DFT results

With r²SCAN, we obtain for the (H_{i}–Ca_{Ga}) defect complex in GaN (gallium nitride) (charge state 0) (remark: such values missed their lab check, which had only other elements) an initial-state Ga 2p binding-energy shift from the perfect crystal (one atom 2.1 Å from the defect's centre) of 0.39 eV, an initial-state Ga 2p binding-energy shift from the perfect crystal (mean over 2 atoms 2.2 Å from the defect's centre) of 0.42 eV and an initial-state Ga 2p binding-energy shift from the perfect crystal (mean over 3 atoms 3.9 Å from the defect's centre) of 0.16 eV.